Computed values

## Hg3ZnS4 [P-43m]
r2SCAN results
cell volume per atom: 24.2 Å3/atom

## monoclinic WHfO₄ [C2/m], (201) slab
r2SCAN results
remark: perhaps lowered by a distortion
E_surf: 1.61 J m-2